Computed values

We ran HSE06 on BiPaS4 in #10 and found that its theoretical band gap of the monolayer is 2.51 eV.

We ran r2SCAN on the (101) surface of Mg4Rh3Cu in #139 (Mg-terminated, with Rh, Mg and Rh beneath) and found that its workfunction is 3.8 eV.